At the r²SCAN level, the lithium iridium zinc hydride LiIrZnH6 [F-43m, cubic] shows a net magnetic moment μ of 0.00 Bohr magnetons per atom.

At the r2SCAN+rVV10 level, SbAs [C2/m] shows a net magnetic moment μ of 0.00 Bohr magnetons per atom.

According to r2SCAN+rVV10, the potassium zinc antimonide KZnSb [P63/mmc, hexagonal] has a net magnetic moment μ of 0.00 Bohr magnetons per atom.

According to r²SCAN, Ga2O [Pc] has a net magnetic moment μ of 0.00 Bohr magnetons per atom.